Simulation summary

the reaction NHNH* → 2 NH* on Pt(111) by r²SCAN+rVV10//rev-vdW-DF2 (remark: the same calculation in rev-vdW-DF2 missed its lab check) -> activation barrier from the adsorbed reactant 1.43 eV, energy of the transition state relative to the gas-phase reactant -0.54 eV
ordered Hf0.5Zr0.5O2 in Pc, monoclinic, silver replacing hafnium, polar orthorhombic phase, Hf and Zr in alternate (001) planes, charge -2, spin 1/2, about C1 symmetry, nucleus: O with 1 Hf at 2.06 Å, 1 Zr at 2.06 Å and 1 Ag at 2.10 Å, 2.1 Å from the atom with the most spin by PBEsol on HSE06 geometries -> isotropic ¹⁷O hyperfine coupling a -47.7 MHz, axial ¹⁷O hyperfine coupling b (A∥ = a + 2b) -20.7 MHz, quadrupole coupling eQVzz/h of ¹⁷O -3.62 MHz, net spin on the atom (in its Voronoi cell) 0.133 electrons
product complex of the gas-phase protolysis Ru(CH2CHCH2)2(cod) + CH3OH → Ru(CH2CHCH2)(CH3O)(cod) + CH3CHCH2, singlet; cod: 1,5-cyclooctadiene by ωB97M-V//ωB97X-D3(BJ) (remark: not checked against measurements) -> enthalpy at 298 K relative to the separated reactants 29.8 kJ/mol
gaseous Pb(OH)4, name: tetrahydroxolead by G0W0@ωB97X-D3(BJ)//ωB97X-D3(BJ) -> binding energy of occupied level 1 (counted from the highest, with levels of like energy grouped) 11.7 eV
gaseous As(NEtMe)2(OH), name: bis(ethylmethylamino)(hydroxy)arsine by binary-encounter-Bethe (BEB) theory on Hartree-Fock orbitals with an ωB97M-V threshold (remark: not checked against measurements) -> electron energy at the peak of the ionization cross section 78 eV
ZnInGaO4 in R3m, Sn on Zn's site, ordered model, charge +2, no free-carrier scattering, 1e20 defects/cm³ by HSE06 (partly with r²SCAN force constants) + T-matrix and Boltzmann transport (remark: the same calculation in r2SCAN missed its lab check on dopants that give free carriers; the defect's scattering is probably a little low; the real, disordered material conducts heat much less well) -> mean phonon-defect scattering rate from the force-constant change alone (0.5 THz) 0.0077 ns⁻¹, mean phonon-defect scattering rate from the force-constant change alone (1 THz) 0.16 ns⁻¹
rock salt MgO, gold replacing magnesium, net spin 0 μB at charge +3 and 1 μB at charge +2 by DD-r²SCAN (remark: such values missed their lab check) -> relaxation energy (charge +3, from the geometry of charge +2) 1.64 eV, Huang Rhys factor (charge +3, from the geometry of charge +2) 22, effective phonon energy (charge +3, along the +3/+2 configuration coordinate) 72 meV, relaxation energy (charge +2, from the geometry of charge +3) 1.75 eV, Huang Rhys factor (charge +2, from the geometry of charge +3) 26, effective phonon energy (charge +2, along the +3/+2 configuration coordinate) 64 meV
hexafluorobutadiene adsorbed on aminated monoclinic HfO2(001), with 3.8 bridging NH2 and 3.8 bridging OH per nm², coverage 0.95 per nm², reacted: split into C4F5 (on O) and F (on Hf), 1 C-F bond opened by rev-vdW-DF2//r²SCAN+rVV10 (remark: not checked against measurements; the surface is metastable, as it has a lower form; other products may be lower) -> reactive adsorption energy from the gas (negative if exothermic) -1.88 eV
silylated SiO2 (α-cristobalite, (101) face) with 2.4 –OSi(CH₃)₃ and 2.4 residual OH per nm², C atom (in a molecule with no bond to the surface; bonded to 3 H and N; one of 4 alike) of intact adsorbed W(NtBu)2(NMe2)2, coverage 0.61 per nm² by r²SCAN on r²SCAN+rVV10 geometries (remark: one of several forms of this termination) -> Bader charge of C (ground state) 0.33 e, Bader charge of C (with the core hole, counting its charge) -0.79 e, adsorbate's gain of Bader electrons with the core hole (which overstates the charge transfer) 0.05, range of the initial-state C 1s shifts over the like atoms (highest less lowest) 0.36 eV
wurtzite AlN with 8.33% Ga and 8.33% Lu on the cation sublattice, stress-free, one quasi-random Al40Ga4Lu4N48 cell, uniform polarization reversal through the layered hexagonal structure by DFT (PBEsol) (remark: not checked against measurements) -> switching barrier 200.4 meV per formula unit, energy of the reversed state relative to the start, with the dopants left in place 2.0 meV per formula unit, spontaneous polarization (half the charge switched along c) 128.3 μC/cm²
amorphous indium-zinc oxide (5:1 In:Zn), O atom (bonded to 3 In and 1 Zn; 2.76 Å from the defect) at interstitial H (charge +1; as a hydroxyl; nearest metals Zn at 2.4 Å, In at 2.6 Å, In at 2.7 Å, In at 2.8 Å and Zn at 2.8 Å) by LAK on r²SCAN geometries (remark: such values missed their lab check; a learned potential made the glass) -> quadrupole coupling C_Q of ¹⁷O 2.93 MHz
clean (110) facet of RuAl, ordered monolayer of the thiol C12H26S (R-SH → RS* + ½ H2, R = dodecyl), 3.99 molecules per nm², 1 per cell by r²SCAN+rVV10 on rev-vdW-DF2 geometries (remark: this kind of calculation missed its lab check; r2SCAN+rVV10's magnetism here may be an artefact; such changes were mostly too negative) -> change in work function on coating -1.26 eV
F-transfer step from adsorbed Al(CH3)F2 to the Rh(100) surface, Al(CH3)F2* → Al(CH3)F* + F* by harmonic transition-state theory on RPBE//rev-vdW-DF2 -> log10 of the forward rate constant in s⁻¹ (200 °C) 3.4, log10 of the forward rate constant in s⁻¹ (300 °C) 5.1, log10 of the forward rate constant in s⁻¹ (400 °C) 6.2, log10 of the backward rate constant in s⁻¹ (300 °C, per site at unit coverages) 12.1, log10 of the reaction probability per collision from the gas (300 °C) -7.7
3C-CSi, chlorine replacing carbon, charge +2, 1 unpaired electron, no free-carrier scattering, 1e20 defects/cm³ by r²SCAN + T-matrix and Boltzmann transport (remark: this method missed its lab check on dopants that give free carriers; the defect's scattering is probably a little low; leaves out scattering by the defect's spin or reorientation; may not be converged in the phonon mesh) -> lattice thermal conductivity at 300 K (free paths limited by boundaries to 20 nm) 28.8 W/(m K), lattice thermal conductivity at 300 K (free paths limited by boundaries to 100 nm) 60.7 W/(m K), lattice thermal conductivity at 300 K (free paths limited by boundaries to 1000 nm) 106 W/(m K)
alpha-GaN, gallium-boron pair (Ga_i–B_Ga), charge 0, spin 1/2, about Cs symmetry, nucleus: N with 1 B at 1.32 Å and 2 Ga at 1.88 Å, with the most spin by PBEsol on HSE06 geometries (remark: the sign means little, as η is near 1) -> quadrupole coupling eQVzz/h of ¹⁴N -3.03 MHz
O vacancy near the o-Hf0.5Zr0.5O2(100)/a-SiO2 interface, 1.9 Å into the amorphous SiO2 from interface 1 by HSE06 hybrid DFT (remark: one site in one model; a metastable level; the defect moves or rebonds away from this site; a nearby site is lower; a lower state of another sort isn't counted; this method missed its lab check) -> transition level above valence band of orthorhombic Hf0.5Zr0.5O2 (+2/+1) 3.71 eV
GaAs(110) with OH on every surface Ga and H on every surface As, one per atom, reaction O-H* + Si2Cl6 → O-Si(SiCl3)Cl2* + HCl (first ligand exchange; SiCl3 = trichlorosilyl), 1.35 nm² cell by r²SCAN+rVV10 -> length of the new Si-O bond in the product 1.58 Å
single Zr atom adsorbed on Al(100) by RPBE (remark: the same calculation in r2SCAN+rVV10 missed its lab check on metal adatoms) -> adsorption energy from the free atom (negative if bound) -4.530 eV
Si2Cl6 adsorbed on Si-terminated IrSi(011) (axes b < a < c) precovered with 2.5 CH2CHCH2 per nm², 1.57 nm² cell by RPBE//rev-vdW-DF2 (remark: the same calculation in rev-vdW-DF2 missed its lab check on clean surfaces) -> adsorption energy (negative if bound) 0.39 eV, change in adsorption energy from the clean surface (positive if weaker) -0.01 eV
amorphous indium gallium zinc oxide with an atomic ratio of In:Ga:Zn = 1:3:2, O atom (bonded to 1 In, 2 Ga and 1 Zn at 1.98 to 2.14 Å), defect-free, quenched sample 6 by LAK on r²SCAN geometries (remark: such values missed their lab check; a learned potential made the glass) -> quadrupole coupling C_Q of ¹⁷O -1.08 MHz
orthorhombic Sb2Se3 in Pnma, Zr on Sb's site, on the 4c site with 5 Se neighbours at a mean 2.84 Å, in the growth that favours it most, with chemical potentials relative to the elements of -3.76 eV for Zr and 0 eV for Sb by r²SCAN+rVV10 with HSE06 band edges (remark: not checked against measurements) -> formation energy with Fermi level at valence band top (charge +1) -0.05 eV, formation energy with Fermi level at valence band top (charge -1) 2.17 eV, formation energy with Fermi level in mid gap 0.66 eV
amorphous indium gallium zinc oxide with an atomic ratio of In:Ga:Zn = 2:1:1, O atom (bonded to 3 Ga; 3.27 Å from the defect) at an O vacancy holding one H (charge -1; as H on metal; the missing O was bonded to 1 In, 1 Ga and 1 Zn; nearest metals Zn at 1.5 Å, Ga at 1.8 Å, In at 2.0 Å, Ga at 2.7 Å and Zn at 3.5 Å) by r2SCAN meta-GGA (remark: such values missed their lab check; a learned potential made the glass; the structure isn't a minimum in HSE06; it may ionize in a larger cell; metals trap two of the electrons, and in HSE06 such forms are almost never as stable as charge +1) -> quadrupole coupling C_Q of ¹⁷O 4.12 MHz, field-gradient asymmetry η 0.05
zircon-type HfO4Si, nickel replacing hafnium, in its lowest form at each charge by HSE06 hybrid DFT (remark: not checked against measurements) -> relaxation volume (charge -2, Fermi level at the valence band top) 2.8 Å³, relaxation volume (charge -2, Fermi level at the conduction band bottom) -5.1 Å³
Si at the Σ7 (321)[-111] symmetric tilt grain boundary in fcc Cu, substituting for Cu, 4.18 solute atoms per nm² by r2SCAN meta-GGA -> shortest Si-Cu distance 2.29 Å, Bader charge of the Si solute 0.19 e, expansion normal to the boundary, relative to the clean one -0.02 Å
Sb2Te3, recoiling Te atom, tetradymite structure, bonded to 3 Sb, 140-atom cell at 0 K, at r2SCAN+rVV10's lattice, kicked along [0.93 -1 0.07 -0.01], 36° from pointing at a bonded neighbour, on a line that passes 1.8 Å from the Sb atom 2.4 Å ahead, one trajectory after a recoil of 8.29 eV by r²SCAN molecular dynamics -> kinetic energy of the struck atom (at 8.04 fs) 8.13 eV, kinetic energy of the struck atom (at 11.25 fs) 7.96 eV, kinetic energy of the struck atom (at 17.79 fs) 7.38 eV, kinetic energy of the struck atom (at 24.63 fs) 6.43 eV, kinetic energy of the struck atom (at 36.03 fs) 4.60 eV, kinetic energy of the struck atom (at 54.51 fs) 3.24 eV
AlI3 on Al3Ta(110) with Al termination and an Ta precoverage of 17.9 per nm², 1.4 nm² cell by optB88-vdW//rev-vdW-DF2 (remark: the same calculation in rev-vdW-DF2 missed its lab check on clean surfaces; an adsorbed state may be short-lived; it may split as it lands) -> adsorption energy (negative if bound) -4.26 eV, change in adsorption energy from the clean surface (positive if weaker) -1.66 eV
(0001) facet of LaF3, ligand transfer F* + AlCl(CH3)2 → CH3* + AlFCl(CH3), which hands CH3 to a top La atom (originally bonded to 9 F; already with 1 CH3 in place of as many F), 1.33 nm² cell by HSE06-D3(BJ)//r²SCAN+rVV10 (remark: not checked against measurements) -> adsorption energy before reaction (negative if bound) -1.94 eV, reaction energy (from the separated reactants to the adsorbed products, before desorption) -0.41 eV
substitutional Cu (Ni site) at the (011) twin boundary of NiSi in the MnP structure, 1.51 solute atoms per nm² by DFT (PBEsol) (remark: not checked against measurements) -> segregation energy from the same sort of site in bulk NiSi (negative if bound) (most stable site) -0.27 eV
hexagonal La2O3, yttrium-hafnium pair (Y_La–Hf_La), in its lowest form at each charge by HSE06 hybrid DFT (remark: the supercell may bias an open shell's anisotropy; not checked against measurements) -> lowest principal value of the elastic dipole (positive if it expands the crystal) (charge 0) -10.6 eV, middle principal value of the elastic dipole (positive if it expands the crystal) (charge 0) -5.6 eV, highest principal value of the elastic dipole (positive if it expands the crystal) (charge 0) 0.9 eV
MgZn7Se8 in F-43m, interstitial C, an ordered alloy, in the growth that favours it most, with chemical potentials relative to the elements of 0 eV for C by r²SCAN with HSE06 band edges (remark: a lower state may be missing; not checked against measurements) -> formation energy with Fermi level at valence band top (charge +3) 3.98 eV, formation energy with Fermi level at valence band top (charge +2) 3.95 eV, formation energy with Fermi level at valence band top (charge +1) 4.38 eV, formation energy with Fermi level at valence band top (charge 0) 5.39 eV, formation energy with Fermi level at valence band top (charge -1) 7.38 eV, formation energy with Fermi level at valence band top (charge -2) 9.95 eV
hydroxylated β-Ga2O3(010), with 5.8 terminal OH and 5.8 bridging OH per nm², C atom (in C4H10GaO; bonded to 2 H, C and Ga) of the adsorbed product of the step O-GaEt2* + N2O → O-GaEt(OEt)* + N2 (earlier: GaEt3 binds at O-H and loses Et as C2H6), coverage 0.73 per nm² by PBEsol ΔSCF on r²SCAN+rVV10 geometries (remark: not checked against measurements; the product may have lower forms) -> core-level C 1s binding-energy shift (relative to C bonded to 2 H, C and Ga in gaseous GaEt3) 0.10 eV
the gas-phase dissociative ionization e⁻ + FeCpMe(CO)2 → FeCpMe(CO)⁺ + CO + 2 e⁻ by B2GP-PLYP-D3(BJ)//ωB97X-D3(BJ) (remark: not checked against measurements; a ground state's spin is unsure; spin-contaminated) -> thermochemical threshold energy at 0 K 9.64 eV